Calculated properties

Task: estimate the DFT (r2SCAN) result for MoW14Zr (Cmmm).
Answer: unscreened Drude plasma energy 6.61 eV, lowest principal unscreened plasma frequency 6.48 eV, position of the lowest plasmon resonance 15.64 eV, localized surface plasmon resonance quality factor −ε_1/ε_2 at 633 nm 0.02, solar absorptance at zero transmittance 37 % and visible light transmission (VLT) through a 10 nm film 18 %

Task: estimate the DFT (r2SCAN) result for InSc3O (Pm-3m).
Answer: unscreened Drude plasma energy 3.44 eV, position of the lowest plasmon resonance 13.14 eV, threshold photon energy ħω_ib for interband absorption 0.43 eV, solar absorptance at zero transmittance 49 %, visible light transmission (VLT) through a 10 nm film 21 % and average interband contribution to Im(ε) in the 800–2500 nm range 14